Simulation summary

Compound; Symmetry; Functional; Adsorption energy of intact H2 (r²SCAN) [eV]
ThSr2O4(111) surface; #55; r2SCAN; -0.16